Simulation summary

| Formula | Symmetry | Functional | Atomic volume [Å3/atom] |
|---|---|---|---|
| Fe<sub>2</sub>SiO<sub>3</sub>Se | #63 | r2SCAN+rVV10 | 16 |